First-principles data

compound  space group  case  functional  result
monoclinic Hg<sub>3</sub>SnMg<sub>2</sub>Se<sub>3</sub>Te<sub>3</sub>  Cm, #8  -  GGA-PBEsol  B<sub>0</sub> 33 GPa
orthorhombic NbTaHfC<sub>3</sub>  Imm2, #44  -0.5% uniaxial strain along [100]  GGA-PBEsol  DOS within ~0.2 eV of E<sub>F</sub> 0.295 states/eV per atom; E<sub>strained</sub> − E<sub>unstrained</sub> 0.452 meV/atom; axial stress under uniaxial loading (tensile positive) -2.543 GPa